{"formula": "ZrTaC2", "sg": "Pmmn", "case": "(010) face, 6.8 Å film", "xc": "BLYP", "D(E) averaged from about 0.2 eV below to about 0.2 eV above E_F [states/eV per atom]": 0.297}
{"formula": "Sc4RhGa3", "case": "(110) thin film, about 9 Å thick", "xc": "HSE12s", "D(E) averaged from about 0.2 eV below to about 0.2 eV above E_F [states/eV per atom]": 0.558}